Calculated properties

## monoclinic MnV2O6
r²SCAN+U results
shear modulus of elasticity: 46 GPa
Young's modulus (Y): 115 GPa